* α-cristobalite SiO2(101) with 4.9 Q³ silanols/nm², O atom (in a molecule with no bond to the surface; bonded to H and P; donating an H bond to O; one of 2 alike) of intact adsorbed BuPO3H2, adsorbed at a surface density of 0.61 × 10¹⁴ per cm²: HSE06 ΔSCF on r2SCAN+rVV10 geometries (remark: not checked against measurements) core-level O 1s binding-energy shift (relative to O bonded to H and P in gaseous BuPO3H2) -0.80 eV